Task: estimate the DFT-r2SCAN result for Bi2MgO6 (No. 136) (evaluated at temperature T = 300 K).
Answer: lattice thermal conductivity (a) 13 W/(m K), lattice thermal conductivity (b) 13 W/(m K) and lattice thermal conductivity (c) 14 W/(m K)

Task: estimate the r²SCAN with spin–orbit coupling result for electrons in BaZrF6 (Cmme) (remark: The electrons are so heavy that they may hop rather than move in bands, which the calculation assumes).
Answer: Seebeck coefficient at 900 K (doping 1e+18 per cm³) -840 μV/K, Seebeck coefficient at 900 K (doping 1e+19 per cm³) -641 μV/K, Seebeck coefficient at 900 K (doping 1e+20 per cm³) -443 μV/K and Seebeck coefficient at 900 K (doping 1e+21 per cm³) -244 μV/K

Q: What does DFT-HSE06 give for La3AgSiS7 (No. 173)?
A: The electronic permittivity is 6.14, the refractive index is 2.48, the birefringence is 0.012, the reflectance below the gap is 0.181 and the electronic polarisability is 41.8 Å³ per formula unit.

Task: estimate the HSE06 with spin–orbit coupling result for n-type conduction in 3R-ZrCl2.
Answer: highest power factor over relaxation time (300 K) 21 ×10¹⁰ W/(m K² s), highest power factor over relaxation time (600 K) 47 ×10¹⁰ W/(m K² s) and highest power factor over relaxation time (900 K) 70 ×10¹⁰ W/(m K² s)